Computed values

Calculations on I4_1/a SrMoO4(001) with a Fm-3m Cs2TeCl6(100) overlayer with r2SCAN+rVV10 with HSE06 band edges yield a valence-band offset (Cs2TeCl6 minus SrMoO4) of 1.54 eV and a conduction-band offset (Cs2TeCl6 minus SrMoO4) of -0.451 eV.
With r2SCAN+rVV10, we obtain for monolayer WSi2N4 supported on NbS2 an unrelaxed separation energy per unit area of 0.342 J m⁻², an equilibrium interlayer distance d_eq of 3.30 Å, a contact work function of 6.28 eV and a sheet-induced vacuum level shift of -1.06 eV.
Calculations on Fm-3m SrCl2(111) on an I-42d AgGaSe2(110) substrate with r2SCAN+rVV10 yield a work of interfacial separation of 0.267 J m⁻², a shortest nearest-neighbour distance across the interface of 2.39 Å and an interface dipole potential step ΔV of -0.618 eV.
Calculations on Imma NiFe2O4(100) [spinel (110)] covered by P6_3/mcm Sc5Si3(10-10) with r2SCAN+rVV10 with HSE06 band edges (remark: this method failed a lab check: a barrier's change between two metals on one substrate) yield a φ_Bn of 0.864 eV and a φ_Bp of 1.65 eV.